Compound & Space group & System & Method & Surface energy [J/m2] \\
\hline
CaLa2Te4 & I-42d & (100) surface & DFT (r2SCAN) & 0.5 \\
BeZnP2 & Cmcm & (130) surface & DFT (r2SCAN) & 0.6 \\